DFT results

compound; symmetry; functional; enthalpy of formation [eV/atom]
SnInSb; Cm, monoclinic; r2SCAN+rVV10; 0.00